DFT results

Calculations on gaseous InEt (name: ethylindium) with B2GP-PLYP-D3(BJ)//ωB97X-D3(BJ) (remark: not checked against measurements; more diffuse functions might bind the anion more) yield an adiabatic EA of 0.17 eV and a vertical detachment energy (VDE) of the anion of 0.15 eV.

Calculations on the gas-phase dissociative electron attachment e⁻ + Bi(vinyl)2 → Bi(vinyl) + C2H3⁻ with r2SCAN-D4//ωB97X-D3(BJ) (remark: not checked against measurements) yield a thermochemical threshold at 0 K of 1.58 eV.

Calculations on C on O's site in a stack of amorphous SiO2 between TaN(001) electrodes with 4.0 more O per nm² (2.3 Å from the electrode's outer plane at interface 1, at a site bonded to 1 Si + 1 Ta, 8.0×10¹³ per cm²) with LAK (remark: one site in one model; only its sign was checked against measurements) yield a change in the barrier to electrons at the gate electrode (positive when the effective work function goes up) of 0.21 eV.

With rev-vdW-DF2, we obtain for the reaction SiHCH3* → SiCH3* + H* on Si-terminated ZrSi2(021) (axes c < a < b) (remark: this method missed its lab check) an intrinsic activation energy of the surface step, from the adsorbed reactant of 0.28 eV.

With optB88-vdW//rev-vdW-DF2, we obtain for the reaction AlH2(dmap)* → AlH(dmap)* + H* on Cu(111) (dmap: 1-dimethylamino-2-propoxide) (remark: the same calculation in rev-vdW-DF2 missed its lab check) an intrinsic activation energy of the surface step, from the adsorbed reactant of 0.04 eV and a transition-state level on the energy profile, with the gas-phase reactant as zero of -1.58 eV.

Calculations on aqueous Si–N bond hydrolysis in the silicon nitride model cluster Si(NH₂)₂F-NHSiH₃ with assistance from H₂PO₄⁻ (1 M etchant, 3 more waters treated explicitly, associative channel, distinct from the lowest-lying path found) with PBE0-D3(BJ)/SMD//B3LYP-D4 (remark: this method missed its lab check; ωB97M-V's Si-N barriers are far below those from measured etch rates) yield a Gibbs free energy of activation ΔG‡ at 25 °C for the greatest climb from the reactants or any previously reached minimum of 42.0 kJ/mol.

Calculations on the reaction [WO₂(OH)₂(H₂O)₂] + C₂H₄O₃ ⇌ [WO(C₂H₂O₃)(OH)₂(H₂O)] + 2 H₂O in aqueous solution (ligand, in any protonation state: glycolate) with LC-ωPBE-D3(BJ)/SMD//B3LYP-D4 with no outer waters (remark: not checked against measurements, and ωB97M-V/SMD's mean absolute error on binding constants is 8.1 log units) yield a log K at 25 °C of 5.4.

With PBEsol ΔSCF on r2SCAN+rVV10 geometries, we obtain for a C atom (in C3H7Cl2Si; bonded to 2 H, C and Si) of reacted Si(nPr)Cl3 (split into C3H7Cl2Si (on O) and Cl (on Hf)) on amorphous HfO2 with 6.7 OH per nm² (coverage 0.84 per nm²) (remark: not checked against measurements; one small patch, and a learned potential made the glass; other products may be lower) a core-level C 1s binding-energy shift (relative to C bonded to 2 H, C and Si in gaseous Si(nPr)Cl3) of -1.75 eV.

Calculations on the step Al(Me-amd)Cl₂_ads → Al(Me-amd)Cl_ads + Cl_ads over Al/Ir-terminated IrAl(110) (Me-amd: N,N'-dimethylacetamidinate) with r2SCAN+rVV10//rev-vdW-DF2 (remark: this method puts whole depositions too far uphill) yield a reaction energy for separately adsorbed reactants and products of -0.01 eV.

With r2SCAN+rVV10, we obtain for a free-standing β-Ga₂O₃ (100) slab (C2/m phase) with 8 cation layers (clean slab, indexed to a 12.2 × 3.0 × 5.8 Å bulk cell) (remark: this method missed its lab check) a Δd_1,2/d_bulk (cation layers counted from the surface, average of both surfaces) of -0.1 %, a Δd_2,3/d_bulk (cation layers counted from the surface, average of both surfaces) of -1.1 %, a Δd_3,4/d_bulk (cation layers counted from the surface, average of both surfaces) of -0.1 % and a Δd_4,5/d_bulk (cation layers counted from the surface, average of both surfaces) of -0.5 %.

Calculations on BuPO3H2 adsorbed on hydroxylated α-Al2O3(0001), with 15.3 bridging OH per nm² (associative (non-dissociative) adsorption at 0.73 nm⁻²) with ωB97M-V//r2SCAN+rVV10 (remark: not checked against measurements) yield an adsorption energy (negative if bound) of -1.49 eV.

With transition-state theory with Eckart tunneling on ωB97M-V//ωB97X-D3(BJ), we obtain for gas-phase ligand exchange between SiHCl₃ and BCl₃ to form SiCl₄ and BHCl₂ (remark: not checked against measurements) a log₁₀ reaction probability per collision (100 °C, high-pressure limit) of -21.8, a log₁₀ reaction probability per collision (200 °C, high-pressure limit) of -18.3, a log₁₀ reaction probability per collision (300 °C, high-pressure limit) of -16.0 and a log₁₀ reaction probability per collision (400 °C, high-pressure limit) of -14.4.

Calculations on the etch step CF4(g) → CF3 (on 1 Ge) + F (on 1 Ge) (CF4 breaking its C-F bond) on bare Ge(100), with buckled dimers (p(2×2)) (1.28 nm² cell) with transition-state theory on RPBE//r2SCAN+rVV10 (remark: not checked against measurements) yield a log10(rate/s⁻¹) per free site, from the gas at 1 Torr and 25 °C of -23.3, a log10(rate/s⁻¹) per free site, from the gas at 1 Torr and 250 °C of -11.7 and a log10(rate/s⁻¹) per free site, from the gas at 1 Torr and 600 °C of -5.2.

With transition-state theory on optB88-vdW//r2SCAN+rVV10, we obtain for MoO2Cl2 adsorbed on a full inhibitor layer of (diethylamino)trimethylsilane (bound by SiMe3(NEt2) + H* → SiC3H9* + C4H11N; 2.8 per nm²), less one molecule per cell, on non-crystalline SiO₂ with 4.1 surface OH groups per square nanometer (in-plane cell area 1.45 nm², pressure of the gas 10 Pa) (remark: not checked against measurements; one patch of a glass that a learned potential made; the slab has a lower form; with estimated vibrations) a log10 θeq of the intact molecule at 400 °C, neglecting reactions of -8.6.

Calculations on (Nd, F) co-doped anatase TiO₂ (1 Nd_Ti + 1 F_O in 8 f.u.) (stress-free Cm phase, most stable arrangement tested, ideal anatase frame with a ≤ b) with DFT (LDA) (remark: the same calculation in r2SCAN+rVV10 missed its lab check; the cell is polar, so this may be a frozen ferroelectric's response) yield a polar soft-mode frequency ωSM along a of 271 1/cm, a soft-mode frequency along the b axis of 42 1/cm, a soft TO mode frequency for E ∥ c of 308 1/cm, a proportion of the ionic dielectric response along a arising from the soft phonon of 0.34, a fraction of the b-axis ionic permittivity due to the soft mode of 0.20 and a fraction of the c-axis ionic permittivity due to the soft mode of 0.12.

With r2SCAN-D4//ωB97X-D3(BJ), we obtain for the gas-phase oxidative addition Ru(CH3)Cp(CO) + SiH2Cl2 → RuH(SiHCl2)(CH3)Cp(CO) (remark: the same calculation in ωB97M-V missed its lab check on transition metals' reaction enthalpies; the bond is only partly broken in the product) a H(products) − H(reactants) at 298 K of -185.4 kJ/mol.